First-principles data

crystal  symmetry  method  bulk modulus B [GPa]  measured
Sc$_3$Pd$_2$Ag  P4/mmm  r²SCAN  108  -
Mg$_8$GaAl$_2$  Immm  r²SCAN  47  -
Co$_2$ZnGa  I4/mmm  r²SCAN  142  -
MgNi6Sn  P-6m2  r²SCAN  162  -
Co$_2$Ni$_3$Ir  Cmmm  r²SCAN  233  -
CrCoAs$_2$  Pmn2$_1$  r²SCAN  97  -
SrCaPd$_2$As$_2$  P-3m1  r²SCAN  74  -
VRhPd  I4mm  r²SCAN  200  -
Mg$_3$HfPt$_{12}$  P4/mmm  r²SCAN  216  -
Sc$_4$NiCu$_2$Ag  R-3m  r²SCAN  99  -
Cs$_2$CaCe$_2$Se$_6$  C2/m  r²SCAN+rVV10  28  -
Ga$_3$O$_3$N  P-6  r²SCAN  149  -
L12 Mn3Sb  Pm-3m  r²SCAN  70  -
Sr$_2$MnHfS$_5$  Cmc2$_1$  r²SCAN  44  -
La2ZrAu3Al4  P-4m2  r²SCAN  95  -
La3RuAu2  Cmmm  r²SCAN  73  -
SrCrNiP$_2$  I-4m2  r²SCAN  79  -
Sr$_2$IrO$_3$  Immm  r²SCAN  121  -
Sc$_6$AgAl$_5$  Cmmm  r²SCAN  83  -
Ti$_4$NiAl$_{11}$  P4mm  r²SCAN  119  -
Sr$_2$OTe  Cmcm  r²SCAN+rVV10  45  -
Mg$_2$Ga$_8$Al  P4/mmm  r²SCAN  59  -
Zn$_2$Te$_2$O$_7$  P1  r²SCAN  67  -
thenardite (Na2SO4)  Fddd  r²SCAN  48  bulk modulus = 43.4 GPa (thenardite, single crystal, 298 K, adiabatic)